compound; space group; system; theory; remark; result
ZnInGaO4; R3m; vanadium (V, which isn't a vacancy) on In's site; DD-RSH-CAM; this method missed its lab check; "highest stable charge state 2 e; lowest stable defect charge state 0.00 e"
0.25 ML O(hcp)/Ru(0001)-(2×2); -; F atom (bonded to Ru of the surface) of adsorbed atomic F, θ = 0.99 nm⁻²; RPBE ΔSCF on r2SCAN+rVV10 geometries; its lab check passed, but had no case like this; F 1s core-level binding energy relative to EF (calibrated against one experimental peak) 682.09 eV
alpha-quartz silica; P3_221; C–F defect pair (C_O–F_i), charge +1, atom: F with 1 C at 1.29 Å, part of the defect; r²SCAN; -; ground-state q_Bader(F) -0.62 e
amorphous Ga-Zn oxide (Ga:Zn = 1:2); -; "O atom (bonded to 2 Ga and 1 Zn; to 3 Ga without the defect; 2.84 Å from the defect) at an O vacancy holding one H (charge -1; as H on metal; the missing O was bonded to 2 Ga and 2 Zn; nearest metals Ga at 1.8 Å, Zn at 2.6 Å, Zn at 2.8 Å, Zn at 3.3 Å and Zn at 3.4 Å)"; r²SCAN; "not checked against measurements; a learned potential made the glass; metals trap two of the electrons, and in HSE06 such forms are almost never as stable as charge +1; includes a lasting rearrangement of the glass; without the cell's charged background, about 0.2 eV higher per unit of positive charge; with the core hole its sign may differ"; "initial-state O 1s core-level binding energy shift relative to the O average in the defect-free film 0.16 eV; defect-induced initial-state shift in the O 1s binding energy of the same atom -0.23 eV"
parallel bilayer of WSi2N4 on MoSi2N4 sliding from AbBcBbA BcCaCcB to AbBcBbA CaAbAaC stacking; -; atomic planes listed from the bottom, A/B/C for anions, layers strained to share one in-plane unit cell; r2SCAN+rVV10; not checked against measurements; "unit cell length a 2.893 angstrom; biaxial strain ε applied to the MoSi2N4 layer 0.07 %; biaxial strain ε applied to the WSi2N4 layer -0.07 %; change in electrostatic potential difference across the slab (vacuum above minus vacuum below) -264.1 mV; half the magnitude of the change in 2D out-of-plane polarization on switching 1.169 pC/m; interlayer binding energy (in AbBcBbA CaAbAaC stacking) 26.87 meV/Å²"
SiH3(NiPr2) adsorbed on the clean C54 TiSi2(001) surface; -; adsorbed as the whole molecule, 0.64 per square nanometre; r2SCAN+rVV10; "the thin slab distorts; the surface is metastable, as it has a lower form; a bond of the surface opens"; "net Bader charge of the adsorbate -0.62 e; change in surface work function due to the adsorbate -0.10 eV"
α-Al2O3(0001) slab with a fluorinated surface holding 15.3 F per nm²; -; reaction AlH3* → Al vacancy + AlH3(g) at a top Al atom (originally bonded to 3 O and 3 F), surface area of 1.37 nm² per cell; rev-vdW-DF2//r2SCAN+rVV10; not checked against measurements; ΔE_des of the etch product 3.11 eV
Mo native oxide, modeled as a-MoO3 with 4.1 OH/nm²; -; "reaction Hf(OtBu)4 → HfC16H36O4(H)* (in which the surface's O-H bond parts, with what it took from the surface in brackets; Hf(OtBu)4 = tetrakis(tert-butoxo)hafnium), 1.46 nm² supercell, gas pressure 10 Pa"; transition-state theory on rev-vdW-DF2//r2SCAN+rVV10; "this method missed its lab check on sticking probabilities; no saddle was found; one patch of a glass that a learned potential made; the product can fall back, so it assumes a further step that takes 1 s"; "log10(r_net / s⁻¹) per site at 150 °C, competing reactions neglected 3.9; log10(r_net / s⁻¹) per site at 250 °C, competing reactions neglected 0.2; log10(r_net / s⁻¹) per site at 350 °C, competing reactions neglected -2.6; log10(r_net / s⁻¹) per site at 450 °C, competing reactions neglected -4.7"